1. WS2, free-standing 2D crystal: DFT-LDA electron affinity 3.95 eV
2. CaCl2, free-standing 2D crystal, two monolayers stacked with a 180° twist, chlorine above chlorine: optB88-vdW electron affinity 2.67 eV
3. MoSe2, free-standing 2D crystal: r2SCAN meta-GGA electron affinity 3.83 eV
4. Ge2SbScSe5, free-standing 2D crystal: DFT-LDA (remark: doubtful) electron affinity 4.30 eV
5. BiSbTe3, sheet, two layers, turned 180°, Te over Bi: DFT-LDA (remark: doubtful) electron affinity 4.68 eV
6. GeBiSbTe4, free-standing 2D crystal: DFT-LDA (remark: doubtful) electron affinity 5.13 eV
7. MoS2, free-standing 2D crystal, 2L, θ = 180°, S atop Mo: rev-vdW-DF2 electron affinity 4.45 eV
8. ordered GaTe0.5Se0.5, free-standing 2D crystal, two monolayers stacked with a 180° twist, selenium over hollow sites: PBE+D3(BJ) (remark: doubtful) electron affinity 3.89 eV